Task: estimate the LDA result for tetragonal PbCaZrTiO6 in I-4, no. 82.
Answer: ΔEf -3.26 eV/atom

Task: estimate the rev-vdW-DF2 result for triclinic YInGa2Al2N6 in P1, no. 1.
Answer: ΔEf -1.01 eV/atom

Task: estimate the MACE-MPA-0 (machine-learned potential) result for orthorhombic CoNi3GeSi3 in Imm2, no. 44.
Answer: ΔEf -0.38 eV/atom

Task: estimate the PBE result for L11 PtPd.
Answer: ΔEf -0.03 eV/atom